Simulation summary

* Rh$_3$Ru (Pm-3m): HSEsol (remark: doubtful: it includes the strain energy of another functional's geometry) energy of mixing from Rh and Ru in the Fm-3m structure 13.64 meV/atom
* RhRu (P4/mmm): HSE06 (remark: doubtful: it includes the strain energy of another functional's geometry) energy of mixing from Rh and Ru in the Fm-3m structure 5.101 meV/atom